First-principles data

According to r²SCAN, the Be<sub>Si</sub> defect in zinc-blende silicon carbide (net charge: -1, unpaired electrons: 1) has an interatomic separation r(Be-C) for the 3 C atoms closest to Be of 1.83 Å, a Be–C stretching force constant for the 3 nearest C neighbors of 4.4 eV/Å², a separation between beryllium and its 4th closest neighboring carbon atom of 2.27 Å and a Be–C stretching force constant for the 4th nearest C atom of -1.4 eV/Å².